AlN, point defect Os$_\text{Al}$, charge -2, spin 3/2, about C3v symmetry, nucleus: N with 3 Al at 1.82 Å and 1 Os at 2.10 Å, 2.1 Å from the atom with the most spin by r²SCAN on HSE06 geometries -> quadrupole coupling eQVzz/h of ¹⁴N 1.80 MHz, net spin on the atom (in its Voronoi cell) 0.102 electrons